Within SevenNet-0 (machine-learned potential), NbRu2Al (space group Fm-3m) (-1.6% uniaxial strain along [001]) is found to have a lowest optical phonon at the zone centre (negative if imaginary) of 28.23 cm⁻¹.
Within PET-OMat-S (machine-learned potential), Hf2PdSi2 (space group #71) is found to have a lowest optical phonon at the zone centre (negative if imaginary) of 90.56 cm⁻¹.
Ta5Pd (space group Cmmm) was studied in MACE-MPA-0 (machine-learned potential), where its lowest optical phonon at the zone centre (negative if imaginary) equals 74.19 cm⁻¹.
Within PET-OMat-S+D3(BJ) (machine-learned potential), rutile SnO2 (space group P42/mnm) (-1.2% biaxial strain in the (100) plane) is found to have a lowest optical phonon at the zone centre (negative if imaginary) of 138.6 cm⁻¹.
Bi2N (space group #141) was studied in DFT (PBEsol), where its lowest optical phonon at the zone centre (negative if imaginary) equals -155.0 cm⁻¹.
Sn2WMoS8 (space group #156) was studied in rVV10, where its lowest optical phonon at the zone centre (negative if imaginary) equals -42.81 cm⁻¹.
Within hybrid DFT (HSE06), BaNiZnBr6 (space group P312) is found to have a lowest optical phonon at the zone centre (negative if imaginary) of 41.80 cm⁻¹.
Within DFT (r2SCAN), Sr3Al2As4 (space group #15) (pressure: 1.5 GPa) is found to have a lowest optical phonon at the zone centre (negative if imaginary) of 59.64 cm⁻¹, a mean electronic relative permittivity of 8.032 and a long-wavelength refractive index (mean over directions) of 2.834.
Within DFT (r2SCAN), Al5C3N (space group P63mc) (-1% biaxial strain in the (0001) plane) is found to have a lowest optical phonon at the zone centre (negative if imaginary) of 84.34 cm⁻¹, a mean electronic relative permittivity of 6.423 and a long-wavelength refractive index (mean over directions) of 2.534.
2H-tungsten(IV) telluride (ε_biax = +0.8% in the (0001) plane) was studied in r2SCAN+rVV10, where its lowest optical phonon at the zone centre (negative if imaginary) equals 21.54 cm⁻¹.
Y4GeO8 (space group C2/m) was studied in MACE-MPA-0 (machine-learned potential), where its lowest optical phonon at the zone centre (negative if imaginary) equals -198.6 cm⁻¹.
BaAu2Ga2 (space group #139) (under uniaxial strain of +1.5% in the [001] direction) was studied in PET-OMat-S (machine-learned potential), where its lowest optical phonon at the zone centre (negative if imaginary) equals 51.35 cm⁻¹.